Computed values

When a neutral Ba vacancy in BaPdP (P213) (24-atom cell, from the pure elements) is calculated with PBEsol, the defect formation enthalpy ΔHf is 3.12 eV.